Calculated properties

RbBaHgSb in F-43m; PET-MAD-S 1.6+D3(BJ) (machine-learned potential); formation energy per atom: -0.78 eV/atom
Al₂IClBr₄ in P1; r2SCAN+rVV10 (remark: doubtful: it includes the strain energy of another functional's geometry); formation energy per atom: -1.44 eV/atom
TiAu₄ in I4/m; BEEF-vdW; formation energy per atom: -0.23 eV/atom
SrCdOTe in P6₃mc; vdW-DF2; formation energy per atom: -1.68 eV/atom